DFT results

crystal; symmetry; system; functional; volume per atom [Å³/atom]
Hf2NbV5S12 (hafnium niobium vanadium sulfide); P1, #1; under biaxial strain of +3.6% in the (001) plane; HSE06; 20.9
LaY2LuO6 (lanthanum yttrium lutetium oxide); P3m1, #156; under biaxial strain of -1% in the (0001) plane; MACE-MPA-0 (machine-learned potential); 14.1